{"formula": "orthorhombic BaYAuSe2S", "sg": "#63", "xc": "r2SCAN+rVV10", "mean Bader charge on barium atoms [e]": 1.46, "mean Bader charge on yttrium atoms [e]": 1.98, "mean Bader charge on gold atoms [e]": -0.17, "mean Bader charge on selenium atoms [e]": -1.10, "mean Bader charge on sulfur atoms [e]": -1.08}
{"formula": "tetragonal CaCu2O4", "sg": "#141", "xc": "r²SCAN", "mean Bader charge on calcium atoms [e]": 1.62, "mean Bader charge on copper atoms [e]": 1.29, "mean Bader charge on oxygen atoms [e]": -1.05}
{"formula": "orthorhombic manganese tellurite", "sg": "#62", "xc": "r2SCAN+U", "mean Bader charge on manganese atoms [e]": 1.56, "mean Bader charge on tellurium atoms [e]": 2.33, "mean Bader charge on oxygen atoms [e]": -1.30}
{"formula": "orthorhombic zinc silicate", "sg": "#61", "xc": "r²SCAN", "mean Bader charge on zinc atoms [e]": 1.37, "mean Bader charge on silicon atoms [e]": 3.31, "mean Bader charge on oxygen atoms [e]": -1.51}
{"formula": "monoclinic Rb4IrO4", "sg": "#12", "xc": "r²SCAN", "mean Bader charge on rubidium atoms [e]": 0.82, "mean Bader charge on iridium atoms [e]": 1.34, "mean Bader charge on oxygen atoms [e]": -1.16}
{"formula": "rhombohedral Li3Ce3TiS8", "sg": "#166", "xc": "r²SCAN", "mean Bader charge on lithium atoms [e]": 0.91, "mean Bader charge on cerium atoms [e]": 1.87, "mean Bader charge on titanium atoms [e]": 1.91, "mean Bader charge on sulfur atoms [e]": -1.28}
{"formula": "triclinic Fr4Pd(PO4)2", "sg": "#2", "xc": "r²SCAN", "mean Bader charge on francium atoms [e]": 0.90, "mean Bader charge on palladium atoms [e]": 0.79, "mean Bader charge on phosphorus atoms [e]": 3.82, "mean Bader charge on oxygen atoms [e]": -1.50}
{"formula": "rhombohedral Ba6AsP3", "sg": "#146", "xc": "r2SCAN+rVV10", "mean Bader charge on barium atoms [e]": 1.29, "mean Bader charge on arsenic atoms [e]": -1.92, "mean Bader charge on phosphorus atoms [e]": -1.95}
{"formula": "orthorhombic Ti6Nb5Au", "sg": "#71", "xc": "r²SCAN", "mean Bader charge on titanium atoms [e]": 0.89, "mean Bader charge on niobium atoms [e]": -0.65, "mean Bader charge on gold atoms [e]": -2.05}
{"formula": "trigonal BaLa2Co3O9", "sg": "#147", "xc": "r2SCAN+U", "mean Bader charge on barium atoms [e]": 1.57, "mean Bader charge on lanthanum atoms [e]": 2.18, "mean Bader charge on cobalt atoms [e]": 1.58, "mean Bader charge on oxygen atoms [e]": -1.19}
{"formula": "trigonal CeThIr2P2", "sg": "#164", "xc": "r²SCAN", "mean Bader charge on cerium atoms [e]": 1.64, "mean Bader charge on thorium atoms [e]": 1.95, "mean Bader charge on iridium atoms [e]": -1.07, "mean Bader charge on phosphorus atoms [e]": -0.73}
{"formula": "rhombohedral Mn2Fe4GeSi", "sg": "#166", "xc": "r²SCAN", "mean Bader charge on manganese atoms [e]": 0.44, "mean Bader charge on iron atoms [e]": -0.07, "mean Bader charge on germanium atoms [e]": -0.41, "mean Bader charge on silicon atoms [e]": -0.20}
{"formula": "rhombohedral NiAu6Zn12", "sg": "#166", "xc": "r²SCAN", "mean Bader charge on nickel atoms [e]": -0.07, "mean Bader charge on gold atoms [e]": -0.64, "mean Bader charge on zinc atoms [e]": 0.33}
{"formula": "Y6AgZn5", "sg": "Cmmm", "xc": "r²SCAN", "mean Bader charge on yttrium atoms [e]": 1.51, "mean Bader charge on silver atoms [e]": -1.65, "mean Bader charge on zinc atoms [e]": -1.48}
{"formula": "CaRhGa", "sg": "P4/nmm", "xc": "r²SCAN", "mean Bader charge on calcium atoms [e]": 1.36, "mean Bader charge on rhodium atoms [e]": -0.93, "mean Bader charge on gallium atoms [e]": -0.43}
{"formula": "monoclinic CsZnCrTe3", "sg": "#11", "xc": "r2SCAN+rVV10", "mean Bader charge on cesium atoms [e]": 0.77, "mean Bader charge on zinc atoms [e]": 0.55, "mean Bader charge on chromium atoms [e]": 1.04, "mean Bader charge on tellurium atoms [e]": -0.79}
{"formula": "monoclinic RbTlPSe4", "sg": "#11", "xc": "r2SCAN+rVV10", "mean Bader charge on rubidium atoms [e]": 0.79, "mean Bader charge on thallium atoms [e]": 0.60, "mean Bader charge on phosphorus atoms [e]": 0.52, "mean Bader charge on selenium atoms [e]": -0.48}
{"formula": "tetragonal Hf2Ru5B2Sb", "sg": "#127", "xc": "r²SCAN", "mean Bader charge on hafnium atoms [e]": 1.76, "mean Bader charge on ruthenium atoms [e]": -0.63, "mean Bader charge on boron atoms [e]": -0.34, "mean Bader charge on antimony atoms [e]": 0.30}
{"formula": "Tl3Ca2USe6", "sg": "C2/m", "xc": "r2SCAN+rVV10", "mean Bader charge on thallium atoms [e]": 0.56, "mean Bader charge on calcium atoms [e]": 1.49, "mean Bader charge on uranium atoms [e]": 1.99, "mean Bader charge on selenium atoms [e]": -1.11}
{"formula": "ThRh3", "sg": "Pm-3m", "xc": "r²SCAN", "mean Bader charge on thorium atoms [e]": 1.68, "mean Bader charge on rhodium atoms [e]": -0.56}
{"formula": "Al2O3", "sg": "P-31c", "xc": "r²SCAN", "mean Bader charge on aluminum atoms [e]": 2.59, "mean Bader charge on oxygen atoms [e]": -1.72}
{"formula": "tetragonal Rb2CaTa2O7", "sg": "#139", "xc": "r²SCAN", "mean Bader charge on rubidium atoms [e]": 0.85, "mean Bader charge on calcium atoms [e]": 1.66, "mean Bader charge on tantalum atoms [e]": 3.01, "mean Bader charge on oxygen atoms [e]": -1.34}
{"formula": "Ca3Cu4Ge4", "sg": "Immm", "xc": "r²SCAN", "mean Bader charge on calcium atoms [e]": 1.36, "mean Bader charge on copper atoms [e]": -0.20, "mean Bader charge on germanium atoms [e]": -0.82}
{"formula": "tetragonal Na2Ni(NH3)2(NH2)4", "sg": "#87", "xc": "r2SCAN+rVV10", "mean Bader charge on sodium atoms [e]": 0.87, "mean Bader charge on nickel atoms [e]": 0.76, "mean Bader charge on nitrogen atoms [e]": -1.21, "mean Bader charge on hydrogen atoms [e]": 0.34}